DFT results

r2SCAN meta-GGA run on cubic Sc3TaOs4 (Im-3m, no. 229) finished: calculated electronic band gap = 0.00 eV
r2SCAN meta-GGA run on BiSc3Te2 (R-3m) finished: ρ = 6.32 g/cm³, formation energy with respect to competing phases = 6 meV per atom, cohesive energy (E_coh) = 4.33 eV/atom, DOS at the Fermi level = 0.45 per eV per atom
r²SCAN, at 300 K with vibrations run on cubic Sc6FeAl2 (Fm-3m, no. 225) finished: r2SCAN volume at room temperature including vibrational effects = 21.68 A^3/atom
r2SCAN meta-GGA run on triclinic Ga2AlAsSe3 (P1, no. 1) finished: formation enthalpy = -0.69 eV/atom